First-principles data

Formula	Space group	Method	Electron occupation of the 6s subshell per thallium atom	Normalized first moment of the occupied Tl 6s projected density of states about EF [eV]	Electron occupation of the 6p subshell per thallium atom	Electron occupation of the 4d subshell per palladium atom	Normalized first moment of the occupied Pd 4d projected density of states about EF [eV]	Electron occupation of the 4p subshell per selenium atom
TlPdSe	C2/m	r2SCAN+rVV10	1.7	-5.56	1.2	9.1	-2.89	4.4